{"formula": "O on an outer site of N in free-standing monolayer WSi2N4", "xc": "HSE06 hybrid DFT", "remark": "not checked against measurements", "formation energy when neutral (from O2 gas and N2 gas) [eV]": 0.77}
{"formula": "wurtzite ZnO", "case": "Cu_Zn–Hᵢ complex, in its lowest form at each charge", "xc": "DD-r2SCAN", "remark": "not checked against measurements", "Ω_rel for q = +1 with EF at the valence-band maximum [Å^3]": 7.7, "relaxation volume of the defect with charge +1, electron chemical potential at the CBM [Å^3]": 10.2, "change in formation energy per unit tensile biaxial strain in the (001) plane for charge state +1 with the Fermi level at the valence band maximum [meV/%]": -154, "minimum ∂E_form/∂ε over orientations, uniaxial tension along [100] with lateral relaxation, charge state +1, Fermi level at Ev [meV/%]": -42, "max ∂E_form/∂ε for [100] uniaxial stress, tension positive, maximum taken over orientations, charge state q = +1, εF = VBM [meV/%]": -42}
{"formula": "gas-phase dissociative electron attachment e⁻ + Hdmpd → (CH3)2CCHC(CH2)2 + H⁻", "case": "parent molecule: 2,4-dimethyl-1,3-pentadiene", "xc": "PBE0-D3(BJ)//ωB97X-D3(BJ)", "remark": "not checked against measurements", "thermochemical threshold at 0 K [eV]": 3.02}
{"formula": "porous organosilicate glass (SiCOH) with a CH3:Si ratio of 2:3 (Si₂₇C₁₈O₄₅H₅₄ model)", "case": "one triplet O2 molecule, at one cell's lowest site, centred 2.9 Å from the nearest atom of the undisturbed glass, closest contact O to H 2.65 Å", "xc": "rev-vdW-DF2 on r2SCAN+rVV10 geometries", "remark": "not checked against measurements; the glass is a bond-switching model; the search can miss sites where the gas takes an electron or reacts", "incorporation energy E_inc (free-gas reference, negative means bound) [eV]": -0.18}
{"formula": "α-Al₂O₃", "case": "C_Al–Ga_Al complex, charge +1, C1 symmetry", "xc": "HSE06 at r2SCAN's lattice", "mean separation of the defect's carbon atom from 3 neighbouring oxygen atoms [angstrom]": 1.291}
{"formula": "the product complex of the gas-phase reaction WF6 + Si(NH2)4 → W(NH2)F5 + SiF(NH2)3", "case": "singlet; second reactant: a molecular model of an amino group; surface modeled: silicon nitride", "xc": "ωB97X-D3(BJ)", "entropy change from the isolated reactants at 298 K and 1 bar [J/(mol K)]": -119.6, "sum of Hirshfeld charges on the atoms of the first reactant [e]": -0.27}
{"formula": "polar orthorhombic (Pca2_1) ZrO₂, Gd on 6.25% of cation sites, Ce on 3.12% of cation sites, compensating O vacancies on 1.56% of O sites", "case": "stress-free, one quasi-random Zr29Gd2CeO63 cell, uniform polarization reversal through the tetragonal structure", "xc": "r2SCAN+rVV10", "average anion displacement relative to the cations [angstrom]": 0.488, "path-averaged effective charge of an anion [e]": -1.98}
{"formula": "the gas-phase ion-pair formation e⁻ + C2F3 → CF2⁻ + CF⁺ + e⁻", "case": "parent molecule: trifluorovinyl radical", "xc": "B2GP-PLYP-D3(BJ)//ωB97X-D3(BJ)", "remark": "not checked against measurements", "thermochemical threshold at 0 K [eV]": 11.79}